Calculated properties

Calculations on orthorhombic Fe<sub>2</sub>Zn<sub>2</sub>OTe<sub>3</sub> (C222, No. 21) with HSE06 (remark: doubtful: it relaxed to a cell whose proportions differ from the given one's by over 8%) yield a mean atomic volume of 23.8 Å^3/atom. Calculations on TaNbMo2 (Pm) with r²SCAN yield a resistivity ρ at 300 K of 6.8 μΩ-cm. With r²SCAN, we obtain for monoclinic Ca<sub>5</sub>S<sub>4</sub>Se (C2/m, No. 12) a theoretical E<sub>g</sub> (direct) of 3.128 eV. Calculations on tetragonal Ti<sub>2</sub>MoB<sub>2</sub> (titanium molybdenum boride) (P4/mbm, No. 127) with LDA yield a mean atomic volume of 10.9 Å^3/atom.